{"formula": "rhombohedral Ta2NbWC3(11-20) surface", "sg": "R3m, #160", "case": "7.7 Å slab", "xc": "HISS", "electron work function [eV]": 4.01}
{"formula": "tetragonal CaCoNiGe2(100) surface", "sg": "I-4m2, #119", "case": "7.9 Å slab", "xc": "MVS", "near-Fermi-level density of states (DOS, window half-width ≈ 0.2 eV) [states/eV per atom]": 0.627, "spin polarization ratio near the Fermi energy [%]": -12.48, "maximum spin magnetic moment on a single atom [μB]": 1.473}
{"formula": "orthorhombic Ru6CoRhAl8", "sg": "Cmmm, #65", "xc": "r2SCAN meta-GGA", "remark": "doubtful", "near-Fermi-level density of states (DOS, window half-width ≈ 0.4 eV) [states/eV per atom]": 0.582}
{"formula": "trigonal La3In2Ge", "sg": "P-3m1, #164", "xc": "vdW-DF3-opt1", "near-Fermi-level density of states (DOS, window half-width ≈ 0.2 eV) [states/eV per atom]": 0.538}
{"formula": "SrCaAg", "sg": "C2/m", "xc": "r2SCAN+SOC", "volume per atom [Å³/atom]": 35.5}
{"formula": "YbAl3B4O12", "sg": "R32", "case": "neutral B vacancy (site 2 of 2), 40-atom cell", "xc": "HSE06 hybrid DFT", "remark": "4f levels left out; 4f moments left out", "calculated widest band gap in the vicinity of the Fermi level [eV]": 3.800, "calculated energy gap between occupied and unoccupied states [eV]": 2.336, "total spin moment m_s of the cell [μB]": 3, "maximum spin magnetic moment on a single atom [μB]": 0.800}
{"formula": "orthorhombic Nb8Zn2C4AsP", "sg": "Imm2, #44", "xc": "r2SCAN meta-GGA", "volume per atom [Å³/atom]": 14.3}
{"formula": "rhombohedral YMo6Se8", "sg": "R-3, #148", "case": "point defect P_{Se} (next to 3 Mo and 1 Y), on 1 of 16 sublattice sites", "xc": "vdW-DF-C09", "near-Fermi-level density of states (DOS, window half-width ≈ 0.4 eV) [states/eV per atom]": 0.346}
{"formula": "Hf4AlC2Sb", "sg": "P-6m2", "case": "Ge substituting for Sb, 1 in 4", "xc": "PET-OMAD-S (machine-learned potential)", "energy of substitution [eV]": -0.32}
{"formula": "tetragonal VB(110) surface", "sg": "I4_1/amd, #141", "case": "6.3 Å slab", "xc": "r2SCAN meta-GGA", "surface energy [J m-2]": 3.52}
{"formula": "monoclinic Cd3AlGa2Bi3Te3", "sg": "Cm, #8", "xc": "HSE06 hybrid DFT", "formation energy from the elements [eV per atom]": -0.30}
{"formula": "rhombohedral CaLa2HfO6", "sg": "R3, #146", "case": "substitutional vanadium on the hafnium site, on 1 of 4 sublattice sites", "xc": "DFT (PBEsol)", "remark": "doubtful", "calculated widest band gap in the vicinity of the Fermi level [eV]": 2.417}
{"formula": "CdO", "case": "thin (10-10)-oriented layer, thickness ~13 Å, Te replacing the outermost O atoms", "xc": "optB86b-vdW", "near-Fermi-level density of states (DOS, window half-width ≈ 0.2 eV) [states/eV per atom]": 0.116}
{"formula": "monoclinic Sr4RhPt", "sg": "C2/c, #15", "xc": "SevenNet-l3i5 (machine-learned potential)", "lowest optical-branch frequency at the BZ center (negative for an imaginary mode) [cm^-1]": 41.57}
{"formula": "tetragonal MgAu7Al2(110) surface", "sg": "I4/mmm, #139", "case": "8.5 Å slab", "xc": "vdW-DF3-opt1", "electron work function [eV]": 4.82}
{"formula": "monoclinic La2AgAuSi2", "sg": "C2/m, #12", "xc": "DFT (PBEsol)", "remark": "doubtful: the cell and its end members may not have kept one structure", "energy relative to the composition-weighted average of LaAuSi and LaAgSi in their P63/mmc forms [meV/atom]": 2.319}
{"formula": "orthorhombic Ca2AgGa6Sn", "sg": "C222, #21", "case": "point defect Ti_{Ca}, on 1 of 6 sublattice sites", "xc": "DFT (PBEsol)", "energy of substitution [eV]": 2.60}
{"formula": "monoclinic ordered NbTe1.5Se1.5", "sg": "Pm, #6", "xc": "HSE06+D3(BJ)", "near-Fermi-level density of states (DOS, window half-width ≈ 0.4 eV) [states/eV per atom]": 0.272}
{"formula": "monoclinic Ca2IrAuIn4", "sg": "Pm, #6", "xc": "HSE06 hybrid DFT", "volume per atom [Å³/atom]": 23.2}
{"formula": "hexagonal CaLa2Au6", "sg": "P6/mmm, #191", "xc": "PET-OMat-S (machine-learned potential)", "elastic tensor component C44 [GPa]": 13.39, "maximum zone-centre vibrational frequency of the computational cell [cm^-1]": 138.8, "Poisson's ratio (Hill)": 0.425, "longitudinal wave velocity of the polycrystalline aggregate [km s⁻¹]": 2.584, "transverse elastic wave velocity in the polycrystal [km s⁻¹]": 0.932, "Debye temperature derived from elastic moduli [K]": 108.8}
{"formula": "monoclinic HfNb5C4(100) surface", "sg": "C2/m, #12", "case": "13.2 Å slab", "xc": "HSE06 hybrid DFT", "remark": "doubtful: it includes the strain energy of another functional's geometry", "surface energy [J m-2]": 2.35}
{"formula": "hexagonal Pt2B", "sg": "P6_3/mmc, #194", "case": "point defect Mg_{Pt}, on 1 of 16 sublattice sites", "xc": "r2SCAN meta-GGA", "energy of substitution [eV]": -1.46}
{"formula": "orthorhombic CsHg2GaSe4(001) surface", "sg": "I222, #23", "case": "9.1 Å slab", "xc": "DFT (PBEsol)", "electron affinity χ [eV]": 3.91}
{"formula": "CaPd2Sn", "case": "thin (100)-oriented layer, around 8 Å in thickness, indices relative to the ordered structure's axes, outermost Sn exchanged for Ge", "xc": "r2SCAN meta-GGA", "near-Fermi-level density of states (DOS, window half-width ≈ 0.2 eV) [states/eV per atom]": 0.511}